In in place of one Ru atom 4.4 Å below the Ru(10-11) surface
functional: rev-vdW-DF2
height of In above the clean surface's top atoms: -4.33 Å
displacement of In from the lattice site: 0.04 Å
distance from In to the nearest Ru: 2.72 Å
Bader charge of In: 0.52 e
largest displacement of a host atom: 0.15 Å

In substituted for one Mo atom 4.6 Å beneath the Mo/Si-terminated tetragonal MoSi2(110) surface
functional: rev-vdW-DF2
height of In above the clean surface's top atoms: -4.34 Å
displacement of In from the lattice site: 0.22 Å
distance from In to the nearest Si: 2.71 Å
distance from In to the nearest Mo: 3.08 Å
Bader charge of In: 0.39 e
largest displacement of a host atom: 0.32 Å

indium replacing one silicon atom in the topmost atomic plane of the nickel/silicon-terminated (010) surface of NiSi, indices refer to a cell with b < a < c
functional: rev-vdW-DF2
height of In above the clean surface's top atoms: 0.60 Å
displacement of In from the lattice site: 0.68 Å
distance from In to the nearest Ni: 2.65 Å
distance from In to the nearest Si: 3.05 Å
Bader charge of In: 0.35 e
largest displacement of a host atom: 0.12 Å